Within r2SCAN-D4//PBE0-D3(BJ), the gas-phase reaction Ir(acac)(CO)2 → Ir(CO)2 + acac (acac: acetylacetonato) (remark: not checked against measurements; spin-orbit coupling is treated only roughly) is found to have a bond-breaking enthalpy at 298 K of 447.3 kJ/mol.
the gas-phase reaction Si(CH2Ph)F3 → SiF3 + CH2Ph was studied in r2SCAN-D4//PBE0-D3(BJ), where its bond-breaking enthalpy at 298 K equals 331.1 kJ/mol.
Within ωB97M-V//PBE0-D3(BJ), the gas-phase reaction ZrCl3(OMe) → ZrCl2(OMe) + Cl (remark: not checked against measurements) is found to have a bond-breaking enthalpy at 298 K of 484.7 kJ/mol, a G(products) − G(reactants) at 298 K and 1 bar of 439 kJ/mol, a G(products) − G(reactants) at 500 K and 1 bar of 407 kJ/mol and a G(products) − G(reactants) at 700 K and 1 bar of 375 kJ/mol.
the gas-phase reaction Ag(dmap) → Ag + dmap (dmap: 1-dimethylamino-2-propoxo) was studied in r2SCAN-D4//PBE0-D3(BJ) (remark: not checked against measurements), where its bond-breaking enthalpy at 298 K equals 186.4 kJ/mol.